Computed values

compound	space group	theory	result
HgPt2Te3	P-3m1	r2SCAN+rVV10	density 10.94 g/cm³; energy above competing phases -32 meV/atom; cohesive energy 3.81 eV/atom; states at Fermi level 0.20 per eV per atom
IrBi4Br2	I4/m	DFT-PBE	density 7.47 g/cm³; energy above competing phases 21 meV/atom; cohesive energy 3.17 eV/atom; states at Fermi level 0.34 per eV per atom
Mg2TeSe	R-3m	DFT-r2SCAN	density 4.53 g/cm³; energy above competing phases 76 meV/atom; cohesive energy 3.25 eV/atom
RbCr2SbTe2	P6_3/mmc	r2SCAN+rVV10	density 5.71 g/cm³; cohesive energy 3.25 eV/atom; states at Fermi level 0.156 per eV per atom